| Crystal | Symmetry | Case | Method | Result |
|---|---|---|---|---|
| NiMoAs | P6̄2m, hexagonal | Pb-on-As substitution (3-fold site), substitution level 1/9 | r2SCAN | density of states within about 0.4 eV of the Fermi level 0.695 states/eV per atom |
| Bi₅InMg₆ | P1̄, triclinic | - | PBEsol | density of states within about 0.4 eV of the Fermi level 0.375 states/eV per atom; shear modulus (Hill average) 12.70 GPa; Young's modulus (Hill average) 34.53 GPa; Poisson's ratio (Hill average) 0.360; longitudinal speed of sound in a polycrystal 2.933 km/s; transverse speed of sound in a polycrystal 1.374 km/s |
| Ru₂Ba₃LiO₉ | P3̄m1, trigonal | neutral O vacancy (next to 2 Ru), calculated in a cell of 30 atoms | r²SCAN+rVV10 | density of states within about 0.4 eV of the Fermi level 0.588 states/eV per atom |
| Au₆PdTi | C2/m, monoclinic | - | PBEsol | density of states within about 0.4 eV of the Fermi level 0.586 states/eV per atom |
| Hf3Si2 | P4/mbm | - | r²SCAN-L | density of states within about 0.4 eV of the Fermi level 0.645 states/eV per atom |
| Zn₂MgSr₅ | Fmmm, orthorhombic | neutral Mg-on-Zn antisite, calculated in a cell of 32 atoms | LDA | density of states within about 0.4 eV of the Fermi level 1.147 states/eV per atom |
| La3Zn8In3 | C2/m | neutral La-on-In antisite (8-fold site), 28-atom cell | PBEsol | density of states within about 0.4 eV of the Fermi level 0.566 states/eV per atom |
| Zn₅CuHf₆ | C2/m, monoclinic | neutral Hf-on-Zn antisite (site 3 of 3), calculated in a cell of 24 atoms | PBEsol | density of states within about 0.4 eV of the Fermi level 0.911 states/eV per atom |